Simulation summary

In2PbI8 [C2/m, #12] / r2SCAN+rVV10 / average QTAIM atomic volume of Pb: 26.9 Å³ / average QTAIM atomic volume of In: 21.6 Å³ / average QTAIM atomic volume of I: 51.3 Å³
YPt2In2 [P-3m1] / r²SCAN / average QTAIM atomic volume of Y: 14.9 Å³ / average QTAIM atomic volume of Pt: 26.3 Å³ / average QTAIM atomic volume of In: 20.5 Å³
ZrBeBa2S5 [Cmc2_1, #36] / r2SCAN+rVV10 / average QTAIM atomic volume of Ba: 25.3 Å³ / average QTAIM atomic volume of Be: 2.3 Å³ / average QTAIM atomic volume of Zr: 12.7 Å³ / average QTAIM atomic volume of S: 30.3 Å³
AuCuSi [F-43m, #216] / r²SCAN / average QTAIM atomic volume of Cu: 12.8 Å³ / average QTAIM atomic volume of Au: 22.3 Å³ / average QTAIM atomic volume of Si: 12.2 Å³
Cu2IrMg4 [R-3m, #166] / r²SCAN / average QTAIM atomic volume of Mg: 6.7 Å³ / average QTAIM atomic volume of Ir: 31.9 Å³ / average QTAIM atomic volume of Cu: 29.5 Å³
FeLa2 [C2/m, #12] / r²SCAN / average QTAIM atomic volume of La: 32.1 Å³ / average QTAIM atomic volume of Fe: 25.4 Å³
NpInTl2Br8 [P2/m, #10] / r2SCAN+U / average QTAIM atomic volume of Tl: 33.6 Å³ / average QTAIM atomic volume of In: 15.8 Å³ / average QTAIM atomic volume of Np: 22.7 Å³ / average QTAIM atomic volume of Br: 41.1 Å³
In3RhSc4 [P4/mmm, #123] / r²SCAN / average QTAIM atomic volume of Sc: 12.8 Å³ / average QTAIM atomic volume of Rh: 25.2 Å³ / average QTAIM atomic volume of In: 30.4 Å³
HfZr2In [P4/mmm] / r²SCAN / average QTAIM atomic volume of Hf: 21.4 Å³ / average QTAIM atomic volume of Zr: 19.5 Å³ / average QTAIM atomic volume of In: 27.7 Å³
Mg2NiSi [P63/mmc] / r²SCAN / average QTAIM atomic volume of Mg: 6.4 Å³ / average QTAIM atomic volume of Ni: 25.6 Å³ / average QTAIM atomic volume of Si: 24.0 Å³
ScY2K3O6 [C2/m, #12] / r²SCAN / average QTAIM atomic volume of K: 18.0 Å³ / average QTAIM atomic volume of Y: 12.6 Å³ / average QTAIM atomic volume of Sc: 8.8 Å³ / average QTAIM atomic volume of O: 15.8 Å³
Cr3Rh13 [Amm2] / r²SCAN / average QTAIM atomic volume of Cr: 9.9 Å³ / average QTAIM atomic volume of Rh: 14.5 Å³
C20H28N2O4 [P-1] / r2SCAN+rVV10 / average QTAIM atomic volume of C: 9.9 Å³ / average QTAIM atomic volume of H: 5.4 Å³ / average QTAIM atomic volume of O: 16.6 Å³ / average QTAIM atomic volume of N: 13.3 Å³
KSc3Cr2O14H6 [R-3m, #166] / r²SCAN / average QTAIM atomic volume of K: 18.9 Å³ / average QTAIM atomic volume of Sc: 8.4 Å³ / average QTAIM atomic volume of Cr: 7.3 Å³ / average QTAIM atomic volume of O: 16.6 Å³ / average QTAIM atomic volume of H: 2.1 Å³
Lu5Ge3 [P6_3/mcm, #193] / r²SCAN / average QTAIM atomic volume of Lu: 18.0 Å³ / average QTAIM atomic volume of Ge: 30.8 Å³
Bi2RhCa3 [Pnma, #62] / r2SCAN+rVV10 / average QTAIM atomic volume of Ca: 15.7 Å³ / average QTAIM atomic volume of Rh: 28.9 Å³ / average QTAIM atomic volume of Bi: 47.2 Å³